Calculations on tantalum mononitride (space group No. 194) with optB86b-vdW yield a density of states N(E) averaged over approximately E_F ± 0.2 eV of 0.167 states/eV per atom and an average band velocity magnitude at E_F of 4.081 10⁵ m/s.
Calculations on WTa (space group No. 10) with r²SCAN yield a density of states N(E) averaged over approximately E_F ± 0.2 eV of 0.754 states/eV per atom.
Calculations on Cd₂Ge (space group No. 225) with revTPSS yield a density of states N(E) averaged over approximately E_F ± 0.2 eV of 0.232 states/eV per atom and an average band velocity magnitude at E_F of 9.536 10⁵ m/s.
Calculations on WTa₂S₆ (space group No. 8) ((001) biaxial strain, ε = +2.25%) with GGA-PBE yield a density of states N(E) averaged over approximately E_F ± 0.2 eV of 0.544 states/eV per atom.
With GGA-PBEsol, we obtain for RuCoAl (space group Cmcm) (+3% biaxial strain in the (001) plane) a density of states N(E) averaged over approximately E_F ± 0.2 eV of 0.931 states/eV per atom, a DOS spin polarization near E_F of -24.05 %, a largest atomic spin magnetic moment of 1.621 μB and a direction-averaged in-plane stress σ_ip (positive for tension) of 10.23 GPa.
With rev-vdW-DF2, we obtain for zinc tin nitride (space group No. 187) a density of states N(E) averaged over approximately E_F ± 0.2 eV of 0.225 states/eV per atom.
With GGA-PBEsol, we obtain for LaRu3SiSb (space group P-6m2) (+1.6% uniaxial strain along [1-100], other dimensions held) a density of states N(E) averaged over approximately E_F ± 0.2 eV of 0.821 states/eV per atom, an E_strained − E_unstrained of 3.124 meV atom⁻¹ and a σ (uniaxial, tension positive) of 3.544 GPa.
Calculations on W6RhPt (space group P4/mmm) (+1% biaxial strain in the (001) plane) with GGA-PBEsol yield a density of states N(E) averaged over approximately E_F ± 0.2 eV of 0.894 states/eV per atom, an E_strained − E_unstrained of 2.548 meV atom⁻¹ and a direction-averaged in-plane stress σ_ip (positive for tension) of 2.771 GPa.